Task: estimate the PBE0-D3(BJ)//ωB97X-D3(BJ) result for the gas-phase dissociative electron attachment e⁻ + CHF2 → CF2 + H⁻ (remark: not checked against measurements).
Answer: thermochemical threshold energy at 0 K 2.31 eV

Q: What does transition-state theory on PBE0-D3(BJ)//ωB97M-V give for the gas-phase reaction AlH2I → AlH + HI (remark: not checked against measurements; the saddle lies below the separated products)?
A: The log10 of the high-pressure rate constant in s⁻¹ (200 °C) is -13.4, the log10 of the high-pressure rate constant in s⁻¹ (300 °C) is -8.3 and the log10 of the high-pressure rate constant in s⁻¹ (400 °C) is -4.7.